Computed values

| formula | space group | method | volume [Å3/atom] |
|---|---|---|---|
| KVCl6 | F-43m | GGA-PBEsol | 28 |